Simulation summary

Within r²SCAN, Zr3N4 (space group R-3m) (+0.8% biaxial strain in the (0001) plane) is found to have a lattice strain perpendicular to the (0001) planes of -0.737 %.
Sn2As2Te5 (space group P-3m1) (+1% biaxial strain in the (0001) plane) was studied in r2SCAN+rVV10, where its lattice strain perpendicular to the (0001) planes equals -1.229 %.
Within HSE06, MoSiGe (space group P3₂12, trigonal) (biaxial ε∥ = +1.5%, (0001) plane) is found to have a lattice strain perpendicular to the (0001) planes of -0.867 %.
Ba₃HfZrTiO₉ (space group P3m1, trigonal) (biaxial ε∥ = +1%, (0001) plane) was studied in HSE06, where its lattice strain perpendicular to the (0001) planes equals -0.630 %.
4H-SnS₂ (biaxial ε∥ = +1%, (0001) plane) was studied in r2SCAN+D3(BJ), where its lattice strain perpendicular to the (0001) planes equals -0.861 %.
Hf₂TiS₆ (space group P3̄m1, trigonal) (biaxial ε∥ = +2%, (0001) plane) was studied in HSE06+D3, where its lattice strain perpendicular to the (0001) planes equals -0.688 %.
Sc₂O₂S (space group P3̄m1, trigonal) (biaxial ε∥ = +3%, (0001) plane) was studied in r²SCAN, where its lattice strain perpendicular to the (0001) planes equals -2.238 %.
Within HSE06, AcRhH6 (space group R-3m) (-1% biaxial strain in the (0001) plane) is found to have a lattice strain perpendicular to the (0001) planes of 0.711 %.
MoB₃ (space group R3̄m, rhombohedral) (biaxial ε∥ = +1.6%, (0001) plane) was studied in r²SCAN, where its lattice strain perpendicular to the (0001) planes equals -1.125 %.
Within r²SCAN, ordered Mg₀.₅Zn₀.₅Se (space group R3m, rhombohedral) (biaxial ε∥ = +3%, (0001) plane) is found to have a lattice strain perpendicular to the (0001) planes of -2.004 %.
InAlPAs (space group R3m, rhombohedral) (biaxial ε∥ = +1%, (0001) plane) was studied in r²SCAN, where its lattice strain perpendicular to the (0001) planes equals -0.518 %.
Rb₂Ga₂SiGe (space group P6̄m2, hexagonal) (biaxial ε∥ = +1%, (0001) plane) was studied in HSE06, where its lattice strain perpendicular to the (0001) planes equals -0.178 %.
Within r²SCAN, SrNiTeO₆ (space group P312, trigonal) (biaxial ε∥ = +3.6%, (0001) plane) is found to have a lattice strain perpendicular to the (0001) planes of -3.272 %.
Within PBEsol, Ca₃Al₂Te₆ (space group R3, rhombohedral) (biaxial ε∥ = -1%, (0001) plane) is found to have a lattice strain perpendicular to the (0001) planes of 0.477 %.
Within r²SCAN, Pt₅In (space group P6̄2m, hexagonal) (biaxial ε∥ = -1.6%, (0001) plane) is found to have a lattice strain perpendicular to the (0001) planes of 1.985 %.
Within r²SCAN, AlSiP (space group P3m1, trigonal) (biaxial ε∥ = -4.5%, (0001) plane) is found to have a lattice strain perpendicular to the (0001) planes of 2.217 %.
Within r2SCAN+D3(BJ), ε-InSe (biaxial ε∥ = +2.4%, (0001) plane) is found to have a lattice strain perpendicular to the (0001) planes of -1.867 %.
Mg5ZnO6 (space group R32) (-1% biaxial strain in the (0001) plane) was studied in r²SCAN, where its lattice strain perpendicular to the (0001) planes equals 0.729 %.
Within r²SCAN, MgRh₅ (space group R32, rhombohedral) (biaxial ε∥ = -1.2%, (0001) plane) is found to have a lattice strain perpendicular to the (0001) planes of 0.943 %.
Within r2SCAN+D3(BJ), Hf₃SSe₂Te₃ (space group P3m1, trigonal) (biaxial ε∥ = -3%, (0001) plane) is found to have a lattice strain perpendicular to the (0001) planes of 1.502 %.
β-As₂Te₃ (space group R3̄m, rhombohedral) (biaxial ε∥ = +0.8%, (0001) plane) was studied in r2SCAN+D3(BJ), where its lattice strain perpendicular to the (0001) planes equals -0.996 %.
ordered AlAs₀.₂Sb₀.₈ (space group R3m, rhombohedral) (biaxial ε∥ = -2.4%, (0001) plane) was studied in r²SCAN, where its lattice strain perpendicular to the (0001) planes equals 1.271 %.
Within r²SCAN, GaAlNP (space group R3m, rhombohedral) (biaxial ε∥ = -0.5%, (0001) plane) is found to have a lattice strain perpendicular to the (0001) planes of 0.213 %.
Within r²SCAN, NaAg2InCl6 (space group R3) (-4.5% biaxial strain in the (0001) plane) is found to have a lattice strain perpendicular to the (0001) planes of 6.188 %.
Within r²SCAN, SrAl₂C₂ (space group P3̄m1, trigonal) (biaxial ε∥ = +0.8%, (0001) plane) is found to have a lattice strain perpendicular to the (0001) planes of -0.282 %.
Al2NP (space group R3m) (-4.5% biaxial strain in the (0001) plane) was studied in r²SCAN, where its lattice strain perpendicular to the (0001) planes equals 2.090 %.
Within HSE06, Mg₂Cd₂HgTe₅ (space group R3m, rhombohedral) (biaxial ε∥ = -3.6%, (0001) plane) is found to have a lattice strain perpendicular to the (0001) planes of 2.929 %.
Within r2SCAN+D3(BJ), 4Ha-TaSe₂ (biaxial ε∥ = -2%, (0001) plane) is found to have a lattice strain perpendicular to the (0001) planes of 0.594 %.
Within r²SCAN, Ga₂Al₃P₃As₂ (space group R3m, rhombohedral) (biaxial ε∥ = -1%, (0001) plane) is found to have a lattice strain perpendicular to the (0001) planes of 0.478 %.
Li₂H₆PtO₆ (space group P3̄, trigonal) (biaxial ε∥ = -0.75%, (0001) plane) was studied in HSE06+D3, where its lattice strain perpendicular to the (0001) planes equals 0.402 %.
Within HSE06, delafossite LaCuO2 (space group R-3m) (+2.4% biaxial strain in the (0001) plane) is found to have a lattice strain perpendicular to the (0001) planes of -1.692 %.
Within r²SCAN, B4 MgSe (biaxial ε∥ = +1%, (0001) plane) is found to have a lattice strain perpendicular to the (0001) planes of -0.917 %.